Computed values

[MACE-MPA-0 (machine-learned potential)] Nb5Mo [P4/mmm], (110)-oriented surface, 6.9 Å thick: surface energy γ = 2.20 J/m^2
[DFT-HSE06] PbClBr [Pnma], (110) surface, 7.8 Å film: surface energy γ = 0.11 J/m^2
[MACE-MPA-0 (machine-learned potential)] Ca3ZnAl3Ge2 [P-62m], (10-10)-oriented surface, 18.1 Å thick: surface energy γ = 0.85 J/m^2
[optB88-vdW] Sr2CaGa2Ge2 [Immm], (010)-oriented surface, 4.6 Å thick (remark: doubtful: it includes the strain energy of another functional's geometry): surface energy γ = 0.90 J/m^2
[SG4] Ta3In [P4/mmm], (110)-oriented surface, 12.1 Å thick: surface energy γ = 2.21 J/m^2
[DFT-PBEsol] RhPt5 [Cmmm], (100)-oriented surface, 9.7 Å thick: surface energy γ = 2.34 J/m^2
[BLYP] Ni3In4 [C2/m], (001)-oriented surface, 9.8 Å thick (remark: doubtful: it includes the strain energy of another functional's geometry): surface energy γ = 0.55 J/m^2
[PET-OMAD-S (machine-learned potential)] Ag2SiTe3 [P21/c], (010)-oriented surface, 7.3 Å thick: surface energy γ = 0.22 J/m^2
[DFT-PBEsol] MgSc3Fe2 [P4/mmm], (110) surface, 11.0 Å film: surface energy γ = 1.61 J/m^2
[TM] SrPd2Sb [Pnma], (100)-oriented surface, 11.6 Å thick (remark: doubtful: it includes the strain energy of another functional's geometry): surface energy γ = 1.17 J/m^2
[r2SCAN+SOC] antifluorite Rb2O [Fm-3m], (110) surface, 4.7 Å film: surface energy γ = 0.25 J/m^2
[DFT-r2SCAN] Mg3PtAu2 [P4/mmm], (110) surface, 11.2 Å film: surface energy γ = 1.04 J/m^2
[MACE-MPA-0 (machine-learned potential)] Sc4Pt2CuZn [R-3m], (11-20)-oriented surface, 11.5 Å thick: surface energy γ = 1.08 J/m^2
[DFT-HSE06] HgZn2Te3 [Cc], (010)-oriented surface, 13.2 Å thick: surface energy γ = 0.20 J/m^2
[BEEF-vdW] CuInGa3 [P21/m], (010) surface, 5.8 Å film (remark: doubtful: it includes the strain energy of another functional's geometry): surface energy γ = 0.54 J/m^2
[DFT (LDA)] CaPdBN [P4/nmm], (100)-oriented surface, 13.1 Å thick (remark: doubtful: it includes the strain energy of another functional's geometry): surface energy γ = 1.51 J/m^2
[DFT (LDA)] ordered Ca2AgIn0.5Ga0.5 [R-3m], (11-20)-oriented surface, 5.2 Å thick (remark: doubtful: it includes the strain energy of another functional's geometry): surface energy γ = 0.85 J/m^2
[DFT-PBEsol] Y6Zn5Al [Cmmm], (010)-oriented surface, 15.0 Å thick: surface energy γ = 1.15 J/m^2
[r2SCAN+SOC] CaIr2B2 [Fddd], (010) surface, 4.6 Å film: surface energy γ = 1.91 J/m^2
[DFT (LDA)] CsNaZnS2 [C2/c], (001)-oriented surface, 8.2 Å thick (remark: doubtful: it includes the strain energy of another functional's geometry): surface energy γ = 0.43 J/m^2
[HSEsol] YScGa [P4/nmm], (100)-oriented surface, 8.5 Å thick (remark: doubtful: it includes the strain energy of another functional's geometry): surface energy γ = 1.31 J/m^2
[SG4] HgBiAs [R3m], (11-20)-oriented surface, 6.0 Å thick (remark: doubtful: it includes the strain energy of another functional's geometry): surface energy γ = 0.37 J/m^2
[HSE12s] WCr5 [C2/m], (100)-oriented surface, 8.6 Å thick (remark: doubtful: it includes the strain energy of another functional's geometry): surface energy γ = 3.93 J/m^2
[BEEF-vdW] Ru2RhPt [P4mm], (110)-oriented surface, 7.6 Å thick: surface energy γ = 2.52 J/m^2
[DFT-PBEsol] VMoSi [P-62m], (10-10)-oriented surface, 5.7 Å thick: surface energy γ = 2.79 J/m^2
[DFT-r2SCAN] Nb4CrSi3 [I4/mcm], (101)-oriented surface, 4.4 Å thick: surface energy γ = 2.35 J/m^2
[WC] Sc2In3GaN6 [C2/m], (100)-oriented surface, 14.4 Å thick (remark: doubtful: it includes the strain energy of another functional's geometry): surface energy γ = 1.97 J/m^2
[HISS] ordered In0.8Ga0.2As0.4Sb0.6 [Imm2], (010)-oriented surface, 8.9 Å thick (remark: doubtful: it includes the strain energy of another functional's geometry): surface energy γ = 0.52 J/m^2
[DFT-PBEsol] KMnO4 [Pnma], (001) surface, 3.7 Å film: surface energy γ = 0.12 J/m^2
[DFT-HSE06] CaSe2O5 [C2/c], (001)-oriented surface, 5.4 Å thick: surface energy γ = 0.20 J/m^2
[DFT-PBEsol] ordered In0.75Ga0.25P0.75Sb0.25 [Amm2], (010)-oriented surface, 20.9 Å thick: surface energy γ = 0.71 J/m^2
[HISS] ScTi2PtN [I4/mcm], (100)-oriented surface, 8.5 Å thick (remark: doubtful: it includes the strain energy of another functional's geometry): surface energy γ = 2.20 J/m^2